[LDA] Ir4BiAs3S4 in R3, #146 (remark: doubtful: it includes the strain energy of another functional's geometry): mixing energy relative to IrBiS and IrAsS in the P213 structure = 55.44 meV/atom